DFT results

Bi4BrO4P in C2/m by GGA-PBE -> formation energy per atom -0.8 eV/atom
Co2MgO3 in Immm by PBE+U -> formation energy per atom -1.7 eV/atom
ScInAl2N4 in I-4 by LAK (remark: doubtful: it includes the strain energy of another functional's geometry) -> formation energy per atom -1.2 eV/atom
SrAl2HfO6 in Imm2 by MACE-MPA-0 (machine-learned potential) -> formation energy per atom -3.2 eV/atom
ordered MoS1.75Se0.25 in Cm by PET-OMAD-S+D3(BJ) (machine-learned potential) -> formation energy per atom -1.0 eV/atom
CGePbSn in P3m1 by SevenNet-l3i5 (machine-learned potential) -> formation energy per atom 0.7 eV/atom
ordered Sn2.25Si0.75O4 in C222 by GGA-PBEsol -> formation energy per atom -1.8 eV/atom
ordered In0.5Ga0.5Sb in R-3m by r²SCAN -> formation energy per atom 0.0 eV/atom
AsGa3P2 in I-4m2 by rSCAN -> formation energy per atom -0.5 eV/atom
AuLi4Pb4Pd3 in C222 by GGA-PBEsol -> formation energy per atom -0.3 eV/atom
CoO3Sb in P4mm by rev-vdW-DF2 -> formation energy per atom -1.2 eV/atom
ordered PbHf0.5Ti0.5O3 in R3m by GGA-PBEsol -> formation energy per atom -2.5 eV/atom